Calculated properties

- Y₂Cu₄As₅ (No. 139), ε = +1.6% along [110], all other strain components zero: HSE06 computed E_gap 0.00 eV
- MnAl₂ (No. 123), at the lattice parameters of MnGa₂: PBEsol density of electronic states g(E) within roughly 0.2 eV on either side of the Fermi level 0.650 states/eV per atom, Fermi-surface average of vF 3.315 10⁵ m/s, spin polarisation near the Fermi level 9.68 %, arithmetic mean of the Voigt and Reuss shear moduli 72.77 GPa, modulus of elasticity (Hill average) 176.4 GPa, elastic stiffness c11 259.3 GPa
- IrIn2 (Fddd), +1.5% biaxial strain in the (001) plane: HSE06 volume 20.3 Å^3/atom
- YCl₃ (No. 59): PBEsol computed minimum direct band gap 3.610 eV
- La₈AsP₃Sb₄ (No. 139): MACE-MPA-0 (machine-learned potential) arithmetic mean of the Voigt and Reuss shear moduli 37.75 GPa, modulus of elasticity (Hill average) 92.82 GPa, elastic stiffness c11 105.2 GPa, elastic stiffness c12 48.87 GPa, elastic stiffness c13 18.79 GPa, elastic stiffness c33 131.4 GPa
- GdAgOSe (No. 129), +3% (001) biaxial strain: PBEsol volume 18.3 Å^3/atom
- Pb₃Zn₄S₇ (No. 8): PBE0 computed E_gap 2.51 eV
- Ca2RuAgO6 (R3): r²SCAN magnetic moment per atom 0.10 μB/atom
- IrGa (No. 62): SCAN reflectance at 589 nm 52.90 %, n at 589 nm 3.450, extinction coefficient k at 589 nm 3.081, n at 193 nm 2.478, extinction coefficient k at 193 nm 2.235
- MgAl₂SiO₆ (No. 148): PBEsol elastic stiffness c13 73.24 GPa, elastic stiffness c33 427.5 GPa, elastic stiffness c44 106.6 GPa, isotropic Poisson ratio (VRH) 0.221, polycrystalline longitudinal elastic wave velocity vl 10.08 km/s, transverse wave speed cT in a polycrystalline solid 6.034 km/s
- CaScSb₂ (No. 139): PBEsol K0 40 GPa
- MnFe2Co4Pt2 (P3m1), +1% biaxial strain in the (0001) plane: MACE-MPA-0 (machine-learned potential) volume 12.9 Å^3/atom